Computed values

formula, symmetry, system, functional, remark, calculated smallest direct gap [eV], expt.
wurtzite AlAs (11-20), -, 16.0 Å film, PBE0@PBE, -, 2.967, "bulk AlAs (zincblende, F-43m): smallest direct gap = 3.03 eV (300 K, excitonic gap, high impurity content, photoluminescence)"
BeO2Zn (11-20), P3m1, 7.4 Å film, DFT-HSE06, -, 4.131, -
Hf2SSe2Te, Pm, "free-standing 2D crystal, 1 layer", rev-vdW-DF2, doubtful: the gap is so narrow that the bands may be crossed or inverted, 0.149, -
rutile O2Ti (110), -, 9.7 Å film, PBEsol+U, -, 1.744, "bulk O2Ti (rutile, P42/mnm): smallest direct gap = 3.2 eV"